Simulation summary

tetragonal In₃MgSr (space group No. 119), r²SCAN geometry | HSE06 + Boltzmann transport with a constant mean free path (remark: the same calculation in r2SCAN missed its lab check; so anisotropic that a polycrystal's value can lie far from the mean) | ordinary weak-field Hall coefficient at 295 K (negative if electron-like) (field along a): -0.836 ×10⁻¹⁰ m³/C | ordinary weak-field Hall coefficient at 295 K (negative if electron-like) (field along c): -0.629 ×10⁻¹⁰ m³/C | ordinary weak-field Hall coefficient at 295 K (negative if electron-like) (averaged over directions): -0.767 ×10⁻¹⁰ m³/C
hexagonal Bi₂Tl (space group No. 191), r²SCAN geometry | PBEsol + Boltzmann transport with a constant relaxation time (remark: the same calculation in r2SCAN missed its lab check on Hall coefficients for a constant mean free path; without dispersion, so weakly bound layers or chains may lie too far apart; the lattice has imaginary phonons at 295 K in one or more functionals; a component's sign depends on the scattering that is assumed) | ordinary weak-field Hall coefficient at 295 K (negative if electron-like) (field along a): 0.199 ×10⁻¹⁰ m³/C | ordinary weak-field Hall coefficient at 295 K (negative if electron-like) (field along c): -1.84 ×10⁻¹⁰ m³/C | ordinary weak-field Hall coefficient at 295 K (negative if electron-like) (averaged over directions): -0.482 ×10⁻¹⁰ m³/C
cubic Ga₂PdLi (space group No. 225), r²SCAN geometry | r2SCAN + Boltzmann transport with a constant mean free path (remark: this method missed its lab check) | ordinary weak-field Hall coefficient at 295 K (negative if electron-like): 1.33 ×10⁻¹⁰ m³/C
B2 AuLu (space group No. 221) | PBEsol + Boltzmann transport with electron-phonon scattering (remark: the same calculation in r2SCAN missed its lab check on Hall coefficients for a constant mean free path) | ordinary weak-field Hall coefficient at 295 K (negative if electron-like): 0.868 ×10⁻¹⁰ m³/C | phonon-limited Hall mobility at 295 K: 4.9 cm²/(V s)
Ta4AlC3 (space group P63/mmc), r2SCAN structure | LAK + Boltzmann transport with a constant mean free path (remark: the same calculation in r2SCAN missed its lab check) | ordinary weak-field Hall coefficient at 295 K (negative if electron-like) (field along a): -7.48 ×10⁻¹⁰ m³/C | ordinary weak-field Hall coefficient at 295 K (negative if electron-like) (field along c): -0.858 ×10⁻¹⁰ m³/C | ordinary weak-field Hall coefficient at 295 K (negative if electron-like) (averaged over directions): -5.27 ×10⁻¹⁰ m³/C
hexagonal Nb₃SnS₆ (space group No. 193), r²SCAN geometry | HSE06 + Boltzmann transport with a constant relaxation time (remark: the same calculation in r2SCAN missed its lab check on Hall coefficients for a constant mean free path; so anisotropic that a polycrystal's value can lie far from the mean; numerically unsure, as it hardly conducts in one direction) | ordinary weak-field Hall coefficient at 295 K (negative if electron-like) (field along a): 5.41 ×10⁻¹⁰ m³/C | ordinary weak-field Hall coefficient at 295 K (negative if electron-like) (field along c): 14.1 ×10⁻¹⁰ m³/C | ordinary weak-field Hall coefficient at 295 K (negative if electron-like) (averaged over directions): 8.31 ×10⁻¹⁰ m³/C
orthorhombic YTe₃ (space group No. 63), structure optimized with r2SCAN, axes chosen so that b > c > a | r2SCAN+SOC + Boltzmann transport with a constant mean free path (remark: the same calculation in r2SCAN missed its lab check; without dispersion, so weakly bound layers or chains may lie too far apart; so anisotropic that a polycrystal's value can lie far from the mean; numerically unsure, as it hardly conducts in one direction) | ordinary weak-field Hall coefficient at 295 K (negative if electron-like) (field along a): -4.03 ×10⁻¹⁰ m³/C | ordinary weak-field Hall coefficient at 295 K (negative if electron-like) (field along b): 0.027 ×10⁻¹⁰ m³/C | ordinary weak-field Hall coefficient at 295 K (negative if electron-like) (field along c): -12.9 ×10⁻¹⁰ m³/C | ordinary weak-field Hall coefficient at 295 K (negative if electron-like) (averaged over directions): -5.63 ×10⁻¹⁰ m³/C
Li4RhH5 (space group I4/mmm), r2SCAN structure | HSE06 + Boltzmann transport with a constant relaxation time (remark: the same calculation in r2SCAN missed its lab check on Hall coefficients for a constant mean free path) | ordinary weak-field Hall coefficient at 295 K (negative if electron-like) (field along a): -0.928 ×10⁻¹⁰ m³/C | ordinary weak-field Hall coefficient at 295 K (negative if electron-like) (field along c): -6.40 ×10⁻¹⁰ m³/C | ordinary weak-field Hall coefficient at 295 K (negative if electron-like) (averaged over directions): -2.75 ×10⁻¹⁰ m³/C
Hf3Nb2Ga3 (space group P63/mcm), r2SCAN structure | LAK + Boltzmann transport with a constant mean free path (remark: the same calculation in r2SCAN missed its lab check; a component's sign depends on the scattering that is assumed) | ordinary weak-field Hall coefficient at 295 K (negative if electron-like) (field along a): -8.69 ×10⁻¹⁰ m³/C | ordinary weak-field Hall coefficient at 295 K (negative if electron-like) (field along c): -5.45 ×10⁻¹⁰ m³/C | ordinary weak-field Hall coefficient at 295 K (negative if electron-like) (averaged over directions): -7.61 ×10⁻¹⁰ m³/C
tetragonal Ru₂MgSc₃ (space group No. 123), r²SCAN geometry | HSE06 + Boltzmann transport with a constant mean free path (remark: the same calculation in r2SCAN missed its lab check) | ordinary weak-field Hall coefficient at 295 K (negative if electron-like) (field along a): 4.96 ×10⁻¹⁰ m³/C | ordinary weak-field Hall coefficient at 295 K (negative if electron-like) (field along c): -0.275 ×10⁻¹⁰ m³/C | ordinary weak-field Hall coefficient at 295 K (negative if electron-like) (averaged over directions): 3.21 ×10⁻¹⁰ m³/C
tetragonal PdLi₂H₂ (space group No. 139), r²SCAN geometry | LAK + Boltzmann transport with a constant mean free path (remark: the same calculation in r2SCAN missed its lab check; so anisotropic that a polycrystal's value can lie far from the mean) | ordinary weak-field Hall coefficient at 295 K (negative if electron-like) (field along a): -6.74 ×10⁻¹⁰ m³/C | ordinary weak-field Hall coefficient at 295 K (negative if electron-like) (field along c): -8.68 ×10⁻¹⁰ m³/C | ordinary weak-field Hall coefficient at 295 K (negative if electron-like) (averaged over directions): -7.38 ×10⁻¹⁰ m³/C
polarite (BiPbPd₂), r2SCAN-optimized geometry with lattice parameters b < a < c | PBEsol + Boltzmann transport with a constant relaxation time (remark: the same calculation in r2SCAN missed its lab check on Hall coefficients for a constant mean free path; a component's sign depends on the scattering that is assumed) | ordinary weak-field Hall coefficient at 295 K (negative if electron-like) (field along a): -3.99 ×10⁻¹⁰ m³/C | ordinary weak-field Hall coefficient at 295 K (negative if electron-like) (field along b): 0.499 ×10⁻¹⁰ m³/C | ordinary weak-field Hall coefficient at 295 K (negative if electron-like) (field along c): -0.749 ×10⁻¹⁰ m³/C | ordinary weak-field Hall coefficient at 295 K (negative if electron-like) (averaged over directions): -1.41 ×10⁻¹⁰ m³/C
orthorhombic Pt₂W (space group No. 71), r2SCAN-optimized geometry with lattice parameters a < b < c | LAK + Boltzmann transport with a constant mean free path (remark: the same calculation in r2SCAN missed its lab check; so anisotropic that a polycrystal's value can lie far from the mean) | ordinary weak-field Hall coefficient at 295 K (negative if electron-like) (field along a): 2.37 ×10⁻¹⁰ m³/C | ordinary weak-field Hall coefficient at 295 K (negative if electron-like) (field along b): -0.090 ×10⁻¹⁰ m³/C | ordinary weak-field Hall coefficient at 295 K (negative if electron-like) (field along c): 1.49 ×10⁻¹⁰ m³/C | ordinary weak-field Hall coefficient at 295 K (negative if electron-like) (averaged over directions): 1.26 ×10⁻¹⁰ m³/C
hexagonal SnPdSc (space group No. 190), r²SCAN geometry | HSE06 + Boltzmann transport with a constant relaxation time (remark: the same calculation in r2SCAN missed its lab check on Hall coefficients for a constant mean free path; a component's sign depends on the scattering that is assumed; so anisotropic that a polycrystal's value can lie far from the mean) | ordinary weak-field Hall coefficient at 295 K (negative if electron-like) (field along a): -7.70 ×10⁻¹⁰ m³/C | ordinary weak-field Hall coefficient at 295 K (negative if electron-like) (field along c): 11.1 ×10⁻¹⁰ m³/C | ordinary weak-field Hall coefficient at 295 K (negative if electron-like) (averaged over directions): -1.44 ×10⁻¹⁰ m³/C
tetragonal Ir₅Mg₂SiB₂ (space group No. 127), r²SCAN geometry | r2SCAN + Boltzmann transport with a constant relaxation time (remark: this method missed its lab check on Hall coefficients for a constant mean free path; the mean Hall coefficient's sign depends on the scattering that is assumed; so anisotropic that a polycrystal's value can lie far from the mean) | ordinary weak-field Hall coefficient at 295 K (negative if electron-like) (field along a): 3.50 ×10⁻¹⁰ m³/C | ordinary weak-field Hall coefficient at 295 K (negative if electron-like) (field along c): 2.23 ×10⁻¹⁰ m³/C | ordinary weak-field Hall coefficient at 295 K (negative if electron-like) (averaged over directions): 3.08 ×10⁻¹⁰ m³/C
hexagonal InPt₂Y (space group No. 194), r²SCAN geometry | LAK + Boltzmann transport with a constant relaxation time (remark: the same calculation in r2SCAN missed its lab check on Hall coefficients for a constant mean free path; the mean Hall coefficient's sign depends on the scattering that is assumed) | ordinary weak-field Hall coefficient at 295 K (negative if electron-like) (field along a): -0.483 ×10⁻¹⁰ m³/C | ordinary weak-field Hall coefficient at 295 K (negative if electron-like) (field along c): 2.00 ×10⁻¹⁰ m³/C | ordinary weak-field Hall coefficient at 295 K (negative if electron-like) (averaged over directions): 0.344 ×10⁻¹⁰ m³/C
tetragonal Pd₂BaP₂ (space group No. 123), r²SCAN geometry | LAK + Boltzmann transport with a constant mean free path (remark: the same calculation in r2SCAN missed its lab check; so anisotropic that a polycrystal's value can lie far from the mean) | ordinary weak-field Hall coefficient at 295 K (negative if electron-like) (field along a): 3.45 ×10⁻¹⁰ m³/C | ordinary weak-field Hall coefficient at 295 K (negative if electron-like) (field along c): -0.684 ×10⁻¹⁰ m³/C | ordinary weak-field Hall coefficient at 295 K (negative if electron-like) (averaged over directions): 2.07 ×10⁻¹⁰ m³/C
NaPd3H2 (space group Cmmm), r2SCAN structure, axes c < a < b | PBEsol + Boltzmann transport with a constant relaxation time (remark: the same calculation in r2SCAN missed its lab check on Hall coefficients for a constant mean free path; the mean Hall coefficient's sign depends on the scattering that is assumed; so anisotropic that a polycrystal's value can lie far from the mean) | ordinary weak-field Hall coefficient at 295 K (negative if electron-like) (field along a): -2.28 ×10⁻¹⁰ m³/C | ordinary weak-field Hall coefficient at 295 K (negative if electron-like) (field along b): -2.29 ×10⁻¹⁰ m³/C | ordinary weak-field Hall coefficient at 295 K (negative if electron-like) (field along c): -0.382 ×10⁻¹⁰ m³/C | ordinary weak-field Hall coefficient at 295 K (negative if electron-like) (averaged over directions): -1.65 ×10⁻¹⁰ m³/C
hexagonal In₂Ca (space group No. 194), r²SCAN geometry | LAK + Boltzmann transport with a constant relaxation time (remark: the same calculation in r2SCAN missed its lab check on Hall coefficients for a constant mean free path; the mean Hall coefficient's sign depends on the scattering that is assumed; so anisotropic that a polycrystal's value can lie far from the mean) | ordinary weak-field Hall coefficient at 295 K (negative if electron-like) (field along a): 52.1 ×10⁻¹⁰ m³/C | ordinary weak-field Hall coefficient at 295 K (negative if electron-like) (field along c): 19.1 ×10⁻¹⁰ m³/C | ordinary weak-field Hall coefficient at 295 K (negative if electron-like) (averaged over directions): 41.1 ×10⁻¹⁰ m³/C
alpha-ZrSi (space group Pnma), r2SCAN structure, axes b < c < a | HSE06 + Boltzmann transport with a constant mean free path (remark: the same calculation in r2SCAN missed its lab check; a component's sign depends on the scattering that is assumed) | ordinary weak-field Hall coefficient at 295 K (negative if electron-like) (field along a): -5.91 ×10⁻¹⁰ m³/C | ordinary weak-field Hall coefficient at 295 K (negative if electron-like) (field along b): -25.1 ×10⁻¹⁰ m³/C | ordinary weak-field Hall coefficient at 295 K (negative if electron-like) (field along c): -1.11 ×10⁻¹⁰ m³/C | ordinary weak-field Hall coefficient at 295 K (negative if electron-like) (averaged over directions): -10.7 ×10⁻¹⁰ m³/C
TiRuSi (space group Ima2), r2SCAN structure, axes c < a < b | PBEsol + Boltzmann transport with a constant mean free path (remark: the same calculation in r2SCAN missed its lab check; a component's sign depends on the scattering that is assumed; so anisotropic that a polycrystal's value can lie far from the mean) | ordinary weak-field Hall coefficient at 295 K (negative if electron-like) (field along a): 1.87 ×10⁻¹⁰ m³/C | ordinary weak-field Hall coefficient at 295 K (negative if electron-like) (field along b): 5.30 ×10⁻¹⁰ m³/C | ordinary weak-field Hall coefficient at 295 K (negative if electron-like) (field along c): -10.7 ×10⁻¹⁰ m³/C | ordinary weak-field Hall coefficient at 295 K (negative if electron-like) (averaged over directions): -1.17 ×10⁻¹⁰ m³/C
NbNiAs2 (space group Pnma), r2SCAN structure, axes b < a < c | r2SCAN+SOC + Boltzmann transport with a constant relaxation time (remark: the same calculation in r2SCAN missed its lab check on Hall coefficients for a constant mean free path) | ordinary weak-field Hall coefficient at 295 K (negative if electron-like) (field along a): 8.99 ×10⁻¹⁰ m³/C | ordinary weak-field Hall coefficient at 295 K (negative if electron-like) (field along b): 2.59 ×10⁻¹⁰ m³/C | ordinary weak-field Hall coefficient at 295 K (negative if electron-like) (field along c): -0.343 ×10⁻¹⁰ m³/C | ordinary weak-field Hall coefficient at 295 K (negative if electron-like) (averaged over directions): 3.75 ×10⁻¹⁰ m³/C
orthorhombic GaK (space group No. 62), structure optimized with r2SCAN, axes chosen so that a > c > b | r2SCAN+SOC + Boltzmann transport with a constant mean free path (remark: the same calculation in r2SCAN missed its lab check; the mean Hall coefficient's sign depends on the scattering that is assumed; may not be converged; so anisotropic that a polycrystal's value can lie far from the mean; numerically unsure, as it hardly conducts in one direction) | ordinary weak-field Hall coefficient at 295 K (negative if electron-like) (field along a): 19.5 ×10⁻¹⁰ m³/C | ordinary weak-field Hall coefficient at 295 K (negative if electron-like) (field along b): -87.1 ×10⁻¹⁰ m³/C | ordinary weak-field Hall coefficient at 295 K (negative if electron-like) (field along c): 34.5 ×10⁻¹⁰ m³/C | ordinary weak-field Hall coefficient at 295 K (negative if electron-like) (averaged over directions): -11.0 ×10⁻¹⁰ m³/C
tetragonal MoTaN (space group No. 129), r²SCAN geometry | r2SCAN+SOC + Boltzmann transport with a constant relaxation time (remark: the same calculation in r2SCAN missed its lab check on Hall coefficients for a constant mean free path; the lattice has imaginary phonons at 295 K in one or more functionals; so anisotropic that a polycrystal's value can lie far from the mean) | ordinary weak-field Hall coefficient at 295 K (negative if electron-like) (field along a): -0.262 ×10⁻¹⁰ m³/C | ordinary weak-field Hall coefficient at 295 K (negative if electron-like) (field along c): -0.956 ×10⁻¹⁰ m³/C | ordinary weak-field Hall coefficient at 295 K (negative if electron-like) (averaged over directions): -0.493 ×10⁻¹⁰ m³/C
cubic Bi₃Sr (space group No. 221), r²SCAN geometry | r2SCAN+SOC + Boltzmann transport with a constant mean free path (remark: the same calculation in r2SCAN missed its lab check; without dispersion, so weakly bound layers or chains may lie too far apart) | ordinary weak-field Hall coefficient at 295 K (negative if electron-like): 2.97 ×10⁻¹⁰ m³/C
trigonal Ta₂N (space group No. 164), r²SCAN geometry | HSE06 + Boltzmann transport with a constant mean free path (remark: the same calculation in r2SCAN missed its lab check) | ordinary weak-field Hall coefficient at 295 K (negative if electron-like) (field along a): -0.254 ×10⁻¹⁰ m³/C | ordinary weak-field Hall coefficient at 295 K (negative if electron-like) (field along c): -1.60 ×10⁻¹⁰ m³/C | ordinary weak-field Hall coefficient at 295 K (negative if electron-like) (averaged over directions): -0.705 ×10⁻¹⁰ m³/C
D011 NiAl₃, r²SCAN meta-GGA geometry, axes labelled b, a, c from longest to shortest | LAK + Boltzmann transport with a constant mean free path (remark: the same calculation in r2SCAN missed its lab check; a component's sign depends on the scattering that is assumed) | ordinary weak-field Hall coefficient at 295 K (negative if electron-like) (field along a): 6.99 ×10⁻¹⁰ m³/C | ordinary weak-field Hall coefficient at 295 K (negative if electron-like) (field along b): 1.95 ×10⁻¹⁰ m³/C | ordinary weak-field Hall coefficient at 295 K (negative if electron-like) (field along c): 3.27 ×10⁻¹⁰ m³/C | ordinary weak-field Hall coefficient at 295 K (negative if electron-like) (averaged over directions): 4.07 ×10⁻¹⁰ m³/C
Ta5As4 (space group I4/m), r2SCAN structure | PBEsol + Boltzmann transport with a constant mean free path (remark: the same calculation in r2SCAN missed its lab check; so anisotropic that a polycrystal's value can lie far from the mean) | ordinary weak-field Hall coefficient at 295 K (negative if electron-like) (field along a): 5.30 ×10⁻¹⁰ m³/C | ordinary weak-field Hall coefficient at 295 K (negative if electron-like) (field along c): -25.1 ×10⁻¹⁰ m³/C | ordinary weak-field Hall coefficient at 295 K (negative if electron-like) (averaged over directions): -4.83 ×10⁻¹⁰ m³/C
tetragonal Sn₃NiBa (space group No. 107), r²SCAN geometry | LAK + Boltzmann transport with a constant relaxation time (remark: the same calculation in r2SCAN missed its lab check on Hall coefficients for a constant mean free path) | ordinary weak-field Hall coefficient at 295 K (negative if electron-like) (field along a): 3.75 ×10⁻¹⁰ m³/C | ordinary weak-field Hall coefficient at 295 K (negative if electron-like) (field along c): 4.50 ×10⁻¹⁰ m³/C | ordinary weak-field Hall coefficient at 295 K (negative if electron-like) (averaged over directions): 4.00 ×10⁻¹⁰ m³/C
alpha-MoSi₂ (space group No. 139), r²SCAN geometry | r2SCAN + Boltzmann transport with a constant mean free path (remark: this method missed its lab check; the bands' parts of the mean Hall coefficient nearly cancel, so unequal scattering could change even its sign) | ordinary weak-field Hall coefficient at 295 K (negative if electron-like) (field along a): -15.3 ×10⁻¹⁰ m³/C | ordinary weak-field Hall coefficient at 295 K (negative if electron-like) (field along c): 46.5 ×10⁻¹⁰ m³/C | ordinary weak-field Hall coefficient at 295 K (negative if electron-like) (averaged over directions): 5.31 ×10⁻¹⁰ m³/C
orthorhombic Hf₃P₂ (space group No. 62), structure optimized with r2SCAN, axes chosen so that a > c > b | LAK + Boltzmann transport with a constant relaxation time (remark: the same calculation in r2SCAN missed its lab check on Hall coefficients for a constant mean free path) | ordinary weak-field Hall coefficient at 295 K (negative if electron-like) (field along a): -11.0 ×10⁻¹⁰ m³/C | ordinary weak-field Hall coefficient at 295 K (negative if electron-like) (field along b): -31.5 ×10⁻¹⁰ m³/C | ordinary weak-field Hall coefficient at 295 K (negative if electron-like) (field along c): -2.22 ×10⁻¹⁰ m³/C | ordinary weak-field Hall coefficient at 295 K (negative if electron-like) (averaged over directions): -14.9 ×10⁻¹⁰ m³/C
orthorhombic SnTiSb (space group No. 70), r2SCAN-optimized geometry with lattice parameters a < b < c | LAK + Boltzmann transport with a constant relaxation time (remark: the same calculation in r2SCAN missed its lab check on Hall coefficients for a constant mean free path; the mean Hall coefficient's sign depends on the scattering that is assumed) | ordinary weak-field Hall coefficient at 295 K (negative if electron-like) (field along a): -0.630 ×10⁻¹⁰ m³/C | ordinary weak-field Hall coefficient at 295 K (negative if electron-like) (field along b): -8.00 ×10⁻¹⁰ m³/C | ordinary weak-field Hall coefficient at 295 K (negative if electron-like) (field along c): -2.76 ×10⁻¹⁰ m³/C | ordinary weak-field Hall coefficient at 295 K (negative if electron-like) (averaged over directions): -3.80 ×10⁻¹⁰ m³/C